Crystal  Symmetry  Case  Method  Relaxed interlayer distance between layers 1 and 2 from the top [Å]  Relaxed interlayer distance between layers 2 and 3 from the top [Å]  Relaxed interlayer distance between layers 3 and 4 from the top [Å]
hexagonal TaN (tantalum(III) nitride)  P-6m2  freestanding 1.3 nm (0001) film, ordered array of 6.7 fluorine adatoms per nm² on the upper face of 9 atomic layers ending in tantalum on both sides  DFT-r2SCAN  1.426  1.451  1.437